When Li3Cu2P2 in P3m1 is calculated with DFT-r2SCAN, the density is 3.32 g cm⁻³, the energy above the lowest-energy combination of other phases is 37 meV/atom, the cohesive energy per atom is 3.29 eV atom⁻¹ and the DOS(EF) is 0.15 per eV per atom.
When Ba2GaSn3H in #156 is calculated with r²SCAN+rVV10, the density is 5.80 g cm⁻³, the energy above the lowest-energy combination of other phases is 8 meV/atom and the cohesive energy per atom is 3.56 eV atom⁻¹.
We ran r²SCAN+rVV10 on K2Sn3S6 in #12 and found that its density is 3.59 g cm⁻³ and its cohesive energy per atom is 3.60 eV atom⁻¹.
When KCu4Te4Se in #71 is calculated with DFT-r2SCAN, the density is 5.45 g cm⁻³, the energy above the lowest-energy combination of other phases is 28 meV/atom, the cohesive energy per atom is 3.10 eV atom⁻¹ and the DOS(EF) is 0.33 per eV per atom.